Computed values

Formula; Functional; Remark; E_f vs. CH4(g), NH3(g), SiH4(g), HF(g) and H2(g) [eV]
SiFN(CH3)2 adsorbed on Ni/Si-terminated NiSi(010) (axes b < a < c); RPBE//rev-vdW-DF2; the same calculation in rev-vdW-DF2 missed its lab check; 0.12